* wurtzite GaN, Sc–Ca defect pair (Sc_Ga–Ca_Ga), charge 0, spin 1/2, about C1 symmetry, nucleus: Sc with 4 N at 2.01 to 2.08 Å, part of the defect, 4.9 Å from the atom with the most spin: r²SCAN on HSE06 geometries (remark: transition-metal guests' couplings missed their lab check) isotropic component of the ⁴⁵Sc hyperfine interaction -0.15 MHz, anisotropic hyperfine constant b of ⁴⁵Sc (A∥ = a + 2b) 0.12 MHz
* wurtzite AlN (P6_3mc), Sc–Mg defect pair (Sc_Al–Mg_Al), charge 0, spin 1/2, about Cs symmetry, nucleus: Sc with 4 N at 2.04 to 2.05 Å, part of the defect, 4.98 Å from the atom with the most spin: r²SCAN on HSE06 geometries (remark: transition-metal guests' couplings missed their lab check) isotropic component of the ⁴⁵Sc hyperfine interaction 16.4 MHz, anisotropic hyperfine constant b of ⁴⁵Sc (A∥ = a + 2b) 3.28 MHz
* MgO (Fm-3m), Sc–Sc defect pair (Sc_Mg–Sc_Mg), charge +1, spin 1/2, about D2h symmetry, nucleus: Sc with 6 O at 2.11 to 2.17 Å, part of the defect and with the most spin, mean of 2 alike: r²SCAN on HSE06 geometries (remark: transition-metal guests' couplings missed their lab check; the orbital term is left out, and may be large) isotropic component of the ⁴⁵Sc hyperfine interaction -33.5 MHz, anisotropic hyperfine constant b of ⁴⁵Sc (A∥ = a + 2b) -20.7 MHz